According to r2SCAN, B-Ta2O5 (+1.2% biaxial strain in the (001) plane) has a d_max from Ta to its first coordination shell of 2.157 angstrom and an out-of-plane strain normal to (001) of -0.929 %.